Formula & Case & Theory & Remark & Surface work function in the presence of the adsorbate [eV] \\
\hline
pristine copper (111) substrate & adsorbed product of the step Ta(NMe2)5 → Ta(NMe2)4* + NMe2*, areal coverage of 1.14 per square nanometer & r2SCAN on r2SCAN+rVV10 geometries & the product may have lower forms & 2.43 \\
pristine platinum (111) substrate & adsorbed product of the step Et* → CH2=CH2* + H* (earlier: Et is adsorbed alone), areal coverage of 0.94 per square nanometer & r2SCAN on r2SCAN+rVV10 geometries & the program warned about the relaxation's electronic state; the product may have lower forms & 5.23 \\
bare W(110) & intact adsorbed ZnEt2, coverage 0.88 per nm² & r2SCAN on r2SCAN+rVV10 geometries & at best metastable, as a reacted form is lower & 4.38 \\
pristine cobalt (0001) substrate & adsorbed product of the step NMe2* → MeN=CH2* + H* (earlier: NMe2 is adsorbed alone), areal coverage of 1.19 per square nanometer & r2SCAN on r2SCAN+rVV10 geometries & the product may have lower forms & 4.03 \\